Calculated properties

the aqueous conversion of [Co(HO2)3(H2O)3]⁻ (octahedral, quartet, ligand bound by 3 O, protonated at O ×3) to [Co(HO2)3(H2O)2]⁻ (trigonal bipyramidal, quartet, ligand bound by 3 O, protonated at O ×3) (balanced by liquid water; ligand, in any protonation state: peroxide) was studied in PBE0-D3(BJ)/SMD//B3LYP-D4 with no outer waters (remark: not checked against measurements), where its standard Gibbs energy change at 25 °C equals -22.7 kJ/mol.